We ran r2SCAN+rVV10 on CdHgSe2 (#31) and found that its electric field gradient Vzz at Hg is 0.82 ×10²¹ V/m², its asymmetry parameter of the electric field gradient at Hg is 0.64, its Hg quadrupolar coupling magnitude is 7.70 MHz and its highest Hg NQR frequency is 4.10 MHz.
When CoGe2 (110) (Cmce) on a CuGaSe2 (101) (I-42d) substrate is calculated with r2SCAN+rVV10 (remark: this method failed a lab check: work of separation), the work of interfacial separation is 1.27 J/m².
We ran r2SCAN+SOC on CoHf2Zr (#63) and found that its magnetocrystalline anisotropy coefficient is 0.20 MJ/m³ and its magnetocrystalline anisotropy (MCA) is 0.099 meV per magnetic atom.
We ran r2SCAN shifted to the HSE06 gap+SOC on At2Br (#5) and found that its absorption coefficient at 589 nm from direct transitions is 39 per μm.
When an O_N center in MgN2Sn (#122) (atomic chemical potentials pinned by the products of host decomposition) is calculated with r2SCAN with HSE06 band edges, the formation energy (EF = Eg/2) is 0.69 eV.
When a Si_V center in tetragonal LaO4V (under the most favorable growth conditions for the defect) is calculated with r2SCAN with HSE06 band edges (remark: further charges may be stable), the formation energy (EF = Eg/2) is 0.87 eV.
When F2MnO (#14) is calculated with HSE06, the largest sphere-integrated Mn moment magnitude is 3.99 Bohr magnetons and the largest sphere-integrated O moment magnitude is 0.47 Bohr magnetons.
We ran r2SCAN on BaO4Pd2 (#88) and found that its spin-wave exchange stiffness D is 268 meV Å² and its magnetic exchange stiffness (Aex) is 2.1 pJ/m.
We ran r2SCAN on the 197Au Mössbauer parameters of Ag2AuY2 (#139) and found that its Au Mössbauer ΔEQ is -0.76 mm/s, its electric field gradient Vzz at Au is -7.12 ×10²¹ V/m² and its asymmetry parameter of the electric field gradient at Au is 0.00.
We ran r2SCAN with HSE06 band edges on a Ba_Y center in Ba2O5Y2 (#12) (under the most favorable growth conditions for the defect) (remark: further charges may be stable) and found that its formation energy (EF = Eg/2) is 0.02 eV.
When K2IrAgH6 (P-3m1) is calculated with r2SCAN, the Ir quadrupolar coupling magnitude is 196 MHz and the highest Ir NQR frequency is 97.8 MHz.
We ran r2SCAN on CaGaIrZn (#12) and found that its Ir quadrupolar coupling magnitude is 275 MHz and its highest Ir NQR frequency is 142 MHz.
When Cu2O3 (Fdd2) is calculated with HSE06+SOC, the Sa (undoped, 900 K) is -787 μV/K, the b-axis Seebeck coefficient αb (undoped, T = 900 K) is -510 μV/K and the thermoelectric power of the undoped crystal parallel to the c axis at 900 K is -650 μV/K.
When Pt6RhSn (#123) is calculated with r2SCAN+SOC, the orbital magnetic moment of rhodium with spins along c is 0.022 Bohr magnetons and the orbital magnetic moment of rhodium with spins along the a axis is 0.062 Bohr magnetons.
When the 193Ir Mössbauer parameters of Ga3Ir2Sr (#63) is calculated with r2SCAN, the Ir Mössbauer ΔEQ is -3.34 mm/s, the electric field gradient Vzz at Ir is -21.6 ×10²¹ V/m² and the asymmetry parameter of the electric field gradient at Ir is 0.13.
When Al2Si2Y3 (#71) is calculated with r2SCAN, the intraband plasma frequency is 2.49 eV, the root-mean-square Fermi velocity is 4.07 ×10⁵ m/s, the ρ·λ is 35.7 ×10⁻¹⁶ Ω m², the smallest intraband plasma frequency is 1.36 eV, the maximum Drude plasma frequency is 3.55 eV and the figure of merit ρλ along the optimal transport axis is 18.9 ×10⁻¹⁶ Ω m².
We ran HSE06+SOC on OPYZn (#166) and found that its undoped Seebeck coefficient α at 900 K (scattering rate ∝ DOS) is 607 μV/K.
We ran r2SCAN+rVV10 on IrNbSe4 (#8) and found that its electric field gradient Vzz at Ir is 11.4 ×10²¹ V/m², its asymmetry parameter of the electric field gradient at Ir is 0.44, its Ir quadrupolar coupling magnitude is 224 MHz and its highest Ir NQR frequency is 116 MHz.
When the 189Os Mössbauer parameters of InOs2Pa2 (#127) is calculated with r2SCAN, the Os quadrupole coupling constant is 16.20 mm/s, the electric field gradient Vzz at Os is 22.7 ×10²¹ V/m² and the asymmetry parameter of the electric field gradient at Os is 0.44.
We ran r2SCAN with HSE06 band edges on a Na_Ba center in cubic BaF2 (under the most favorable growth conditions for the defect) (remark: further charges may be stable) and found that its formation energy (EF = Eg/2) is -0.60 eV.
When NaCl-type ILi is calculated with revPBE+D3, the ω_max(Γ) with LO-TO splitting is 306 1/cm and the zone-center LO phonon frequency is 306 1/cm.
When holes in Ca3W2N6 (I4/mmm) is calculated with HSE06+SOC, the thermoelectric power (TEP) at 300 K with doping of 1e+19 per cubic centimetre is -2 μV/K, the thermoelectric power (TEP) at 300 K with doping of 1e+20 per cubic centimetre is -2 μV/K and the thermoelectric power (TEP) at 300 K with doping of 1e+21 per cubic centimetre is 4 μV/K.
We ran r2SCAN on CaIrLa3 (#4) and found that its Ir quadrupolar coupling magnitude is 502 MHz and its highest Ir NQR frequency is 272 MHz.
When CaIn(PO4)2 (C2/m) is calculated with r2SCAN, the universal anisotropy is 0.74.
When a-Ge0.28Te0.66Se0.06 is calculated with r2SCAN with HSE06's shift (remark: a learned potential made the glass; this method failed a lab check: Tauc gap, between like materials), the calculated Eg (Tauc) is 0.616 eV.
When Pd6PtSi (R-3) is calculated with r2SCAN, the electric field gradient Vzz at Pt is -0.82 ×10²¹ V/m² and the asymmetry parameter of the electric field gradient at Pt is 0.00.
When Cl6Cs2HgNb (#12) is calculated with r2SCAN+rVV10, the electric field gradient Vzz at Hg is -4.96 ×10²¹ V/m², the asymmetry parameter of the electric field gradient at Hg is 0.20, the Hg quadrupolar coupling magnitude is 46.4 MHz and the highest Hg NQR frequency is 23.4 MHz.
When GaS (#187) is calculated with r2SCAN+SOC, the intrinsic electrical conductivity in the a direction divided by the relaxation time at 900 K is 6.6e-05 ×10¹⁸ per Ω m s and the σc/τ (undoped, 900 K) is 0.00012 ×10¹⁸ per Ω m s.
When CaHfZn (#129) is calculated with r2SCAN, the ρλ figure of merit along the worst transport axis is 137 ×10⁻¹⁶ Ω m².
When the 193Ir Mössbauer parameters of Fe3IrO12Sr4 (#83) is calculated with r2SCAN, the Ir Mössbauer ΔEQ is -0.43 mm/s, the electric field gradient Vzz at Ir is -2.80 ×10²¹ V/m² and the asymmetry parameter of the electric field gradient at Ir is 0.00.
We ran r2SCAN+rVV10 on the ZnSnP2 (100) (I-42d)/MgSiAs2 (001) (I-42d) heterojunction, fit 3 (remark: not checked against measurements) and found that its valence band offset ΔEv (positive if lower in MgSiAs2) is 0.14 eV.
When Cl6Cr2K (#162) is calculated with r2SCAN+U+rVV10 shifted to the HSE06 gap, the ideal solar cell efficiency for a 0.5 μm thick absorber with direct absorption only is 5.8 %.